Task: estimate the DFT-r2SCAN result for epsilon carbide (Fe3C).
Answer: formation energy 0.15 eV per atom
In experiments on Fe3C (Pnma), the formation enthalpy is 25.1 kJ/mol (298 K).

Task: estimate the DFT-r2SCAN result for GaCu2Ni5 (#139).
Answer: formation energy -0.11 eV per atom

Task: estimate the DFT-r2SCAN result for La3RuSn (Pm).
Answer: formation energy -0.61 eV per atom

Q: What does DFT-r2SCAN give for Pt3Se4 (#227)?
A: The formation energy is -0.34 eV per atom.

Task: estimate the r2SCAN+rVV10 result for Cs2GeOSeS (#12).
Answer: formation energy -1.41 eV per atom

Q: What does DFT-r2SCAN give for BiTmCa2O6 (#146)?
A: The formation energy is -2.70 eV per atom.

Task: estimate the r2SCAN+U result for Ta2CrO6 (#12).
Answer: formation energy -2.86 eV per atom

Task: estimate the r2SCAN+rVV10 result for UBaRbSe4 (#107).
Answer: formation energy -1.69 eV per atom

Task: estimate the DFT-r2SCAN result for V3PdAg (I4mm).
Answer: formation energy -0.06 eV per atom

Q: What does DFT-r2SCAN give for Ba3TeO4Cl2 (#38)?
A: The formation energy is -2.53 eV per atom.

Task: estimate the r2SCAN+rVV10 result for SnCs2PoSe2 (#12).
Answer: formation energy -0.98 eV per atom

Q: What does r2SCAN+U give for Np2Cs3Br9 (#167)?
A: The formation energy is -2.03 eV per atom.

Task: estimate the r2SCAN+rVV10 result for C8H6BrN3S (#14).
Answer: formation energy 0.05 eV per atom

Q: What does DFT-r2SCAN give for Zn4Ca2Ba (#71)?
A: The formation energy is -0.21 eV per atom.

Task: estimate the DFT-r2SCAN result for Na5AmTaP4 (Cc).
Answer: formation energy -0.75 eV per atom

Task: estimate the DFT-r2SCAN result for AlCrGe (#153).
Answer: formation energy -0.04 eV per atom

Q: What does DFT-r2SCAN give for Sc2Au4ZnIn (R-3m)?
A: The formation energy is -0.66 eV per atom.

Task: estimate the r2SCAN+rVV10 result for AgSrTe2Se4 (#121).
Answer: formation energy -0.56 eV per atom

Q: What does DFT-r2SCAN give for Ag2OF (#74)?
A: The formation energy is -0.58 eV per atom.

Task: estimate the DFT-r2SCAN result for PaSiB (#187).
Answer: formation energy -0.59 eV per atom

Q: What does r2SCAN+U give for ScCoAgF6 (#163)?
A: The formation energy is -2.90 eV per atom.

Q: What does r2SCAN+U give for Ba2SmCu3O6 (P4/mmm)?
A: The formation energy is -2.18 eV per atom.

Task: estimate the r2SCAN+rVV10 result for AgLa4Te3 (#13).
Answer: formation energy -1.40 eV per atom

Task: estimate the r2SCAN+rVV10 result for Sn2RaCl6 (#12).
Answer: formation energy -1.76 eV per atom

Q: What does DFT-r2SCAN give for La2O (#123)?
A: The formation energy is -2.01 eV per atom.

Q: What does DFT-r2SCAN give for SnIn2S4 (#63)?
A: The formation energy is -0.64 eV per atom.

Task: estimate the DFT-r2SCAN result for Pa4Na3CsO12 (#204).
Answer: formation energy -3.29 eV per atom

Q: What does DFT-r2SCAN give for Ga2Ba3Ge2 (#12)?
A: The formation energy is -0.60 eV per atom.

Q: What does DFT-r2SCAN give for Sc4Ir3Al (P4/mmm)?
A: The formation energy is -0.95 eV per atom.

Task: estimate the DFT-r2SCAN result for CuNi2Y2 (#15).
Answer: formation energy -0.32 eV per atom

Task: estimate the DFT-r2SCAN result for AlRbSiO4 (#173).
Answer: formation energy -3.02 eV per atom

Q: What does DFT-r2SCAN give for K2Sr2UO6 (C2/m)?
A: The formation energy is -2.89 eV per atom.